DFT results

| Crystal | Space group | Case | Functional | Surface energy of the lowest termination of (100) [J/m²] | Work function of the lowest termination of (100) [eV] |
|---|---|---|---|---|---|
| NaSr4B3N6 | No. 229 | face: (1 0 0) | r2SCAN+rVV10 | 1.22 | 2.97 |
| BaAc3Cu2N4 | No. 38 | face: (1 0 0) | r²SCAN | 0.50 | 1.54 |